DFT results

Calculations on D022 NbPd3 (cell and coordinates from the r²SCAN meta-GGA) with PBEsol + Boltzmann transport with a constant mean free path (remark: not checked against measurements) yield a transverse orbital magnetoresistance Δρ/ρ (averaged over three axes, with field times mean free path at 100 T nm) of 0.40 %, a transverse orbital magnetoresistance Δρ/ρ (averaged over three axes, with field times mean free path at 1000 T nm) of 22 %, a longitudinal orbital magnetoresistance Δρ/ρ (averaged over three axes, with field times mean free path at 100 T nm) of 0.19 % and a longitudinal orbital magnetoresistance Δρ/ρ (averaged over three axes, with field times mean free path at 1000 T nm) of 12 %. With HSE06 + Boltzmann transport with a constant mean free path, we obtain for Ti3Rh5 [Pbam, No. 55] (r²SCAN geometry, c < a < b setting) (remark: not checked against measurements) a transverse orbital magnetoresistance Δρ/ρ (averaged over three axes, with field times mean free path at 100 T nm) of 2.1 %, a transverse orbital magnetoresistance Δρ/ρ (averaged over three axes, with field times mean free path at 1000 T nm) of 43 %, a longitudinal orbital magnetoresistance Δρ/ρ (averaged over three axes, with field times mean free path at 100 T nm) of 0.89 % and a longitudinal orbital magnetoresistance Δρ/ρ (averaged over three axes, with field times mean free path at 1000 T nm) of 15 %. Calculations on β1-Cu3Al [Fm-3m, No. 225] (cell and coordinates from the r²SCAN meta-GGA) with HSE06 + Boltzmann transport with a constant mean free path (remark: not checked against measurements; the lattice has imaginary phonons at 295 K in one or more functionals) yield a transverse orbital magnetoresistance Δρ/ρ (averaged over three axes, with field times mean free path at 100 T nm) of 0.96 %, a transverse orbital magnetoresistance Δρ/ρ (averaged over three axes, with field times mean free path at 1000 T nm) of 18 %, a longitudinal orbital magnetoresistance Δρ/ρ (averaged over three axes, with field times mean free path at 100 T nm) of 0.37 % and a longitudinal orbital magnetoresistance Δρ/ρ (averaged over three axes, with field times mean free path at 1000 T nm) of 8.1 %. Calculations on D024 HfPt3 [P63/mmc] (r2SCAN structure) with r2SCAN with spin–orbit coupling + Boltzmann transport with a constant mean free path (remark: not checked against measurements) yield a transverse orbital magnetoresistance Δρ/ρ (averaged over three axes, with field times mean free path at 100 T nm) of 1.7 %, a transverse orbital magnetoresistance Δρ/ρ (averaged over three axes, with field times mean free path at 1000 T nm) of 82 %, a longitudinal orbital magnetoresistance Δρ/ρ (averaged over three axes, with field times mean free path at 100 T nm) of 0.26 % and a longitudinal orbital magnetoresistance Δρ/ρ (averaged over three axes, with field times mean free path at 1000 T nm) of 5.1 %. Calculations on Ni2Ta9S6 [P-62m, No. 189] (cell and coordinates from the r²SCAN meta-GGA) with PBEsol + Boltzmann transport with a constant mean free path (remark: not checked against measurements) yield a transverse orbital magnetoresistance Δρ/ρ (averaged over three axes, with field times mean free path at 100 T nm) of 3.8 %, a transverse orbital magnetoresistance Δρ/ρ (averaged over three axes, with field times mean free path at 1000 T nm) of 85 %, a longitudinal orbital magnetoresistance Δρ/ρ (averaged over three axes, with field times mean free path at 100 T nm) of 1.4 % and a longitudinal orbital magnetoresistance Δρ/ρ (averaged over three axes, with field times mean free path at 1000 T nm) of 18 %. Calculations on AuCu3-type YIn3 [Pm-3m, No. 221] (cell and coordinates from the r²SCAN meta-GGA) with r2SCAN with spin–orbit coupling + Boltzmann transport with a constant mean free path (remark: not checked against measurements) yield a transverse orbital magnetoresistance Δρ/ρ (averaged over three axes, with field times mean free path at 100 T nm) of 1.6 %, a transverse orbital magnetoresistance Δρ/ρ (averaged over three axes, with field times mean free path at 1000 T nm) of 37 %, a longitudinal orbital magnetoresistance Δρ/ρ (averaged over three axes, with field times mean free path at 100 T nm) of 1.1 % and a longitudinal orbital magnetoresistance Δρ/ρ (averaged over three axes, with field times mean free path at 1000 T nm) of 22 %. With r2SCAN + Boltzmann transport with a constant mean free path, we obtain for C36 TiCr2 [P63/mmc, No. 194] (cell and coordinates from the r²SCAN meta-GGA) (remark: not checked against measurements) a transverse orbital magnetoresistance Δρ/ρ (averaged over three axes, with field times mean free path at 100 T nm) of 2.1 %, a transverse orbital magnetoresistance Δρ/ρ (averaged over three axes, with field times mean free path at 1000 T nm) of 39 %, a longitudinal orbital magnetoresistance Δρ/ρ (averaged over three axes, with field times mean free path at 100 T nm) of 0.69 % and a longitudinal orbital magnetoresistance Δρ/ρ (averaged over three axes, with field times mean free path at 1000 T nm) of 9.6 %. With r2SCAN + Boltzmann transport with a constant mean free path, we obtain for HfRhSn [P-62m, No. 189] (cell and coordinates from the r²SCAN meta-GGA) (remark: not checked against measurements) a transverse orbital magnetoresistance Δρ/ρ (averaged over three axes, with field times mean free path at 100 T nm) of 1.4 %, a transverse orbital magnetoresistance Δρ/ρ (averaged over three axes, with field times mean free path at 1000 T nm) of 65 %, a longitudinal orbital magnetoresistance Δρ/ρ (averaged over three axes, with field times mean free path at 100 T nm) of 0.91 % and a longitudinal orbital magnetoresistance Δρ/ρ (averaged over three axes, with field times mean free path at 1000 T nm) of 36 %. With HSE06 + Boltzmann transport with a constant mean free path, we obtain for Ni2SbTe2 [P63/mmc, No. 194] (cell and coordinates from the r²SCAN meta-GGA) (remark: not checked against measurements; without dispersion, so weakly bound layers or chains may lie too far apart) a transverse orbital magnetoresistance Δρ/ρ (averaged over three axes, with field times mean free path at 100 T nm) of 1.6 %, a transverse orbital magnetoresistance Δρ/ρ (averaged over three axes, with field times mean free path at 1000 T nm) of 47 %, a longitudinal orbital magnetoresistance Δρ/ρ (averaged over three axes, with field times mean free path at 100 T nm) of 0.44 % and a longitudinal orbital magnetoresistance Δρ/ρ (averaged over three axes, with field times mean free path at 1000 T nm) of 5.8 %. Calculations on Nb5Ga3 [I4/mcm, No. 140] (cell and coordinates from the r²SCAN meta-GGA) with PBEsol + Boltzmann transport with a constant mean free path (remark: not checked against measurements) yield a transverse orbital magnetoresistance Δρ/ρ (averaged over three axes, with field times mean free path at 100 T nm) of 4.0 %, a transverse orbital magnetoresistance Δρ/ρ (averaged over three axes, with field times mean free path at 1000 T nm) of 78 %, a longitudinal orbital magnetoresistance Δρ/ρ (averaged over three axes, with field times mean free path at 100 T nm) of 2.0 % and a longitudinal orbital magnetoresistance Δρ/ρ (averaged over three axes, with field times mean free path at 1000 T nm) of 24 %. Calculations on BaRh2P2 [I4/mmm] (r2SCAN structure) with HSE06 + Boltzmann transport with a constant mean free path (remark: not checked against measurements) yield a transverse orbital magnetoresistance Δρ/ρ (averaged over three axes, with field times mean free path at 100 T nm) of 0.73 %, a transverse orbital magnetoresistance Δρ/ρ (averaged over three axes, with field times mean free path at 1000 T nm) of 27 %, a longitudinal orbital magnetoresistance Δρ/ρ (averaged over three axes, with field times mean free path at 100 T nm) of 0.31 % and a longitudinal orbital magnetoresistance Δρ/ρ (averaged over three axes, with field times mean free path at 1000 T nm) of 12 %. Calculations on Ca2Rh5B4 [Fmmm] (r2SCAN structure, axes a < b < c) with PBEsol + Boltzmann transport with a constant mean free path (remark: not checked against measurements) yield a transverse orbital magnetoresistance Δρ/ρ (averaged over three axes, with field times mean free path at 100 T nm) of 1.5 %, a transverse orbital magnetoresistance Δρ/ρ (averaged over three axes, with field times mean free path at 1000 T nm) of 37 %, a longitudinal orbital magnetoresistance Δρ/ρ (averaged over three axes, with field times mean free path at 100 T nm) of 0.78 % and a longitudinal orbital magnetoresistance Δρ/ρ (averaged over three axes, with field times mean free path at 1000 T nm) of 17 %. With r2SCAN with spin–orbit coupling + Boltzmann transport with a constant mean free path, we obtain for CdMo6Se8 [R-3, No. 148] (cell and coordinates from the r²SCAN meta-GGA) (remark: not checked against measurements) a transverse orbital magnetoresistance Δρ/ρ (averaged over three axes, with field times mean free path at 100 T nm) of 1.4 %, a transverse orbital magnetoresistance Δρ/ρ (averaged over three axes, with field times mean free path at 1000 T nm) of 52 %, a longitudinal orbital magnetoresistance Δρ/ρ (averaged over three axes, with field times mean free path at 100 T nm) of 0.74 % and a longitudinal orbital magnetoresistance Δρ/ρ (averaged over three axes, with field times mean free path at 1000 T nm) of 23 %. With LAK + Boltzmann transport with a constant mean free path, we obtain for CaRu2As2 [I4/mmm, No. 139] (cell and coordinates from the r²SCAN meta-GGA) (remark: not checked against measurements) a transverse orbital magnetoresistance Δρ/ρ (averaged over three axes, with field times mean free path at 100 T nm) of 0.38 %, a transverse orbital magnetoresistance Δρ/ρ (averaged over three axes, with field times mean free path at 1000 T nm) of 15 %, a longitudinal orbital magnetoresistance Δρ/ρ (averaged over three axes, with field times mean free path at 100 T nm) of 0.14 % and a longitudinal orbital magnetoresistance Δρ/ρ (averaged over three axes, with field times mean free path at 1000 T nm) of 5.2 %. Calculations on Zr4Al3 [P6/mmm, No. 191] (cell and coordinates from the r²SCAN meta-GGA) with HSE06 + Boltzmann transport with a constant mean free path (remark: not checked against measurements) yield a transverse orbital magnetoresistance Δρ/ρ (averaged over three axes, with field times mean free path at 100 T nm) of 1.9 %, a transverse orbital magnetoresistance Δρ/ρ (averaged over three axes, with field times mean free path at 1000 T nm) of 56 %, a longitudinal orbital magnetoresistance Δρ/ρ (averaged over three axes, with field times mean free path at 100 T nm) of 0.52 % and a longitudinal orbital magnetoresistance Δρ/ρ (averaged over three axes, with field times mean free path at 1000 T nm) of 13 %. Calculations on NiAs-type nickel bismuthide (cell and coordinates from the r²SCAN meta-GGA) with LAK + Boltzmann transport with a constant mean free path (remark: not checked against measurements) yield a transverse orbital magnetoresistance Δρ/ρ (averaged over three axes, with field times mean free path at 100 T nm) of 0.96 %, a transverse orbital magnetoresistance Δρ/ρ (averaged over three axes, with field times mean free path at 1000 T nm) of 29 %, a longitudinal orbital magnetoresistance Δρ/ρ (averaged over three axes, with field times mean free path at 100 T nm) of 0.48 % and a longitudinal orbital magnetoresistance Δρ/ρ (averaged over three axes, with field times mean free path at 1000 T nm) of 13 %. Calculations on AgCdSb [F-43m, No. 216] (cell and coordinates from the r²SCAN meta-GGA) with LAK + Boltzmann transport with a constant mean free path (remark: not checked against measurements; without dispersion, so weakly bound layers or chains may lie too far apart) yield a transverse orbital magnetoresistance Δρ/ρ (averaged over three axes, with field times mean free path at 100 T nm) of 1.5 %, a transverse orbital magnetoresistance Δρ/ρ (averaged over three axes, with field times mean free path at 1000 T nm) of 47 %, a longitudinal orbital magnetoresistance Δρ/ρ (averaged over three axes, with field times mean free path at 100 T nm) of 1.2 % and a longitudinal orbital magnetoresistance Δρ/ρ (averaged over three axes, with field times mean free path at 1000 T nm) of 19 %. With HSE06 + Boltzmann transport with a constant mean free path, we obtain for Y2AlGe3 [Pnma, No. 62] (geometry optimized at the r²SCAN level, axis convention b < a < c) (remark: not checked against measurements) a transverse orbital magnetoresistance Δρ/ρ (averaged over three axes, with field times mean free path at 100 T nm) of 2.5 %, a transverse orbital magnetoresistance Δρ/ρ (averaged over three axes, with field times mean free path at 1000 T nm) of 47 %, a longitudinal orbital magnetoresistance Δρ/ρ (averaged over three axes, with field times mean free path at 100 T nm) of 1.2 % and a longitudinal orbital magnetoresistance Δρ/ρ (averaged over three axes, with field times mean free path at 1000 T nm) of 21 %. With HSE06 + Boltzmann transport with a constant mean free path, we obtain for ZrP [Fm-3m] (r2SCAN structure) (remark: not checked against measurements) a transverse orbital magnetoresistance Δρ/ρ (averaged over three axes, with field times mean free path at 100 T nm) of 0.41 %, a transverse orbital magnetoresistance Δρ/ρ (averaged over three axes, with field times mean free path at 1000 T nm) of 12 %, a longitudinal orbital magnetoresistance Δρ/ρ (averaged over three axes, with field times mean free path at 100 T nm) of 0.13 % and a longitudinal orbital magnetoresistance Δρ/ρ (averaged over three axes, with field times mean free path at 1000 T nm) of 2.6 %. Calculations on HfNi2Si2 [I4/mmm] (r2SCAN structure) with r2SCAN + Boltzmann transport with a constant mean free path (remark: not checked against measurements) yield a transverse orbital magnetoresistance Δρ/ρ (averaged over three axes, with field times mean free path at 100 T nm) of 0.76 %, a transverse orbital magnetoresistance Δρ/ρ (averaged over three axes, with field times mean free path at 1000 T nm) of 25 %, a longitudinal orbital magnetoresistance Δρ/ρ (averaged over three axes, with field times mean free path at 100 T nm) of 0.37 % and a longitudinal orbital magnetoresistance Δρ/ρ (averaged over three axes, with field times mean free path at 1000 T nm) of 16 %. Calculations on LaIrGe [I41md] (r2SCAN structure) with LAK + Boltzmann transport with a constant mean free path (remark: not checked against measurements) yield a transverse orbital magnetoresistance Δρ/ρ (averaged over three axes, with field times mean free path at 100 T nm) of 1.4 %, a transverse orbital magnetoresistance Δρ/ρ (averaged over three axes, with field times mean free path at 1000 T nm) of 35 %, a longitudinal orbital magnetoresistance Δρ/ρ (averaged over three axes, with field times mean free path at 100 T nm) of 0.57 % and a longitudinal orbital magnetoresistance Δρ/ρ (averaged over three axes, with field times mean free path at 1000 T nm) of 7.8 %. With r2SCAN with spin–orbit coupling + Boltzmann transport with a constant mean free path, we obtain for Pt3Tl2 [P63/mmc, No. 194] (cell and coordinates from the r²SCAN meta-GGA) (remark: not checked against measurements) a transverse orbital magnetoresistance Δρ/ρ (averaged over three axes, with field times mean free path at 100 T nm) of 4.5 %, a transverse orbital magnetoresistance Δρ/ρ (averaged over three axes, with field times mean free path at 1000 T nm) of 110 %, a longitudinal orbital magnetoresistance Δρ/ρ (averaged over three axes, with field times mean free path at 100 T nm) of 1.2 % and a longitudinal orbital magnetoresistance Δρ/ρ (averaged over three axes, with field times mean free path at 1000 T nm) of 11 %. Calculations on Y3Zn11 [Immm, No. 71] (r2SCAN-relaxed structure, a < b < c) with HSE06 + Boltzmann transport with a constant mean free path (remark: not checked against measurements) yield a transverse orbital magnetoresistance Δρ/ρ (averaged over three axes, with field times mean free path at 100 T nm) of 3.4 %, a transverse orbital magnetoresistance Δρ/ρ (averaged over three axes, with field times mean free path at 1000 T nm) of 80 %, a longitudinal orbital magnetoresistance Δρ/ρ (averaged over three axes, with field times mean free path at 100 T nm) of 1.4 % and a longitudinal orbital magnetoresistance Δρ/ρ (averaged over three axes, with field times mean free path at 1000 T nm) of 25 %. Calculations on Zr5CdPb3 [P63/mcm, No. 193] (cell and coordinates from the r²SCAN meta-GGA) with LAK + Boltzmann transport with a constant mean free path (remark: not checked against measurements) yield a transverse orbital magnetoresistance Δρ/ρ (averaged over three axes, with field times mean free path at 100 T nm) of 2.9 %, a transverse orbital magnetoresistance Δρ/ρ (averaged over three axes, with field times mean free path at 1000 T nm) of 77 %, a longitudinal orbital magnetoresistance Δρ/ρ (averaged over three axes, with field times mean free path at 100 T nm) of 1.7 % and a longitudinal orbital magnetoresistance Δρ/ρ (averaged over three axes, with field times mean free path at 1000 T nm) of 28 %.